DFT results

| Compound | Theory | Unit-cell edge length a [Å] | Lattice parameter c [Å] | observed |
|---|---|---|---|---|
| stannite-type Cu2MnSnS4 | PBE | 5.511 | 10.89 | a = 5.49, c = 10.72 Å (stannite, 300 K) |